Calculated properties

Calculations on one N2 molecule in amorphous CaMgSi2O6 (at one cell's bottleneck, in a ring of 1 Ca, 1 Mg, 4 Si and 6 O atoms, centred 1.71 Å from the nearest atom of the undisturbed glass, closest contact N to Ca 2.47 Å) with PBE0-D3(BJ) on r²SCAN+rVV10 geometries (remark: not checked against measurements; a learned potential made the glass; bonds of the glass change) yield a gas permeation barrier, taken as the maximum insertion energy along the easiest path through the glass with respect to the free gas of 2.02 eV and an activation energy for diffusion, from the most stable site to the top of the easiest path through the glass of 1.42 eV. Calculations on the reaction H(surface) + 1/2 Br2(g) → Br(surface) + 1/2 H2(g) on (2×1)-reconstructed Ge(100) with one H on every dimer atom after H→Br exchange of 0.8 per nm² (surface area of 1.28 nm² per cell) with RPBE//r²SCAN+rVV10 (remark: r2SCAN+rVV10 missed its lab check on metals) yield an average reaction energy from zero to this coverage of -1.21 eV. Calculations on the reaction O-SiH2(NHtBu)* + H2O → O-SiH2(OH)* + tBuNH2 (co-reactant's ligand exchange; following O-H* + SiH2(NHtBu)2 → O-SiH2(NHtBu)* + tBuNH2; the grafted Si is bonded to two O of the surface) on hydroxylated m-HfO2(-111) with 2.3 terminal and 2.3 bridging OH groups per nm² (A = 1.31 nm² per surface cell) with r²SCAN+rVV10 (remark: this method missed its lab check on barriers; a higher saddle may lie on the way; the barrier may be largely the molecule's release from another site) yield a barrier height referenced to the adsorbed state of 2.02 eV and a saddle-point energy relative to the separated reactants of 0.62 eV. With r2SCAN meta-GGA, we obtain for a Zn atom (with a share of the trapped electrons; neighbours O at 1.93, 2.13 and 2.21 Å; nearest metal Ga at 2.39 Å; 1.84 Å from the defect) at an O vacancy (charge 0; the missing O was bonded to 2 Ga and 1 Zn; nearest metals Ga at 1.4 Å, Zn at 1.8 Å, Ga at 2.0 Å, Zn at 3.1 Å and Zn at 3.2 Å) in amorphous Ga-Zn oxide (Ga:Zn = 1:1) (remark: such values missed their lab check; a learned potential made the glass) a nuclear quadrupole coupling constant C_Q of ⁶⁷Zn of 24.8 MHz and an electric field gradient asymmetry parameter of 0.75. With r²SCAN+rVV10, we obtain for a single F atom on pristine freestanding graphene (remark: bonds of the sheet break open; the atom probably desorbs more easily than it passes) a ZPE correction to the penetration barrier, from the adsorbed state of 0.02 eV. Calculations on the reaction Ir(Me-amd)(CO)2* → Ir(Me-amd)(CO)* + CO* on Ir(111) precovered with 5.6 NH per nm² (1.61 nm² cell, Me-amd: N,N'-dimethylacetamidinate) with r²SCAN+rVV10//rev-vdW-DF2 (remark: the same calculation in rev-vdW-DF2 missed its lab check on clean surfaces' barriers; the layer has a lower arrangement that the search missed; the saddle has no imaginary mode on a rigid slab; the layer rearranges into a higher form than its reference, and a lower one may exist; the search may have missed a lower arrangement of the layer) yield an activation barrier relative to the adsorbed reactant of 0.44 eV, a transition-state level on the energy profile, with the gas-phase reactant as zero of -2.69 eV and a change in transition-state energy from the clean surface, with both energies relative to the gas of 1.31 eV. With harmonic transition-state theory on RPBE//rev-vdW-DF2, we obtain for the elementary step NiHCl(ads) + H(ads) → NiCl(ads) + H2(ads) on the Al-terminated (100) surface of NiAl (remark: no saddle was found on the path) a log10 of the forward reaction rate per site in s⁻¹ at unit coverages and 200 °C of 5.7, a log10 of the forward reaction rate per site in s⁻¹ at unit coverages and 300 °C of 7.7, a log10 of the forward reaction rate per site in s⁻¹ at unit coverages and 400 °C of 9.1 and a log10(k_rev/s⁻¹) at 300 °C, per site at unit coverages of 12.6. With r2SCAN meta-GGA, we obtain for an In atom (bonded to 5 O at 2.08 to 2.25 Å) in amorphous In-Ga-Zn oxide (In:Ga:Zn = 2:1:3) (defect-free, quenched sample 3) (remark: such values missed their lab check, which had only other elements; a learned potential made the glass) a ¹¹⁵In quadrupole coupling C_Q (eQV_zz/h) of 102 MHz and an electric field gradient asymmetry parameter of 0.67.